First-principles data

| Formula | Space group | System | Functional | Conduction band minimum below the vacuum level [eV] | measured |
|---|---|---|---|---|---|
| Sb2SeTe2 | Cm | (010) surface, 4.2 Å film | DFT (PBE) | 3.51 | - |
| Sc2InN3(1 0 0) slab | No. 12 | 14.4 Å thick film | DFT (PBE) | 3.78 | - |
| β-Ga2O3(1 1 0) slab | No. 12 | 12.0 Å thick film | HSE06@PBE | 4.75 | Ga2O3 (C2/m): electron affinity = 4 eV (approximate) |
| Ga2PBi | R3m | (11-20) surface, 6.3 Å film | AM05 | 4.37 | - |
| ScGaN2 | Pmmn | (010) surface, 9.0 Å film | revTPSS | 2.51 | - |
| 2H-SiC | P63mc | (10-10) surface, 5.3 Å film, hydrogen-capped | DFT (r2SCAN) | 1.43 | - |
| hydrophilite (CaCl2) | - | (0 1 0) surface plane, 12.8 Å thick film | HSE06@PBE | 2.09 | - |
| SnGe4STe4(0 1 0) slab | No. 8 | 6.3 Å thick film | DFT (PBE) | 4.24 | - |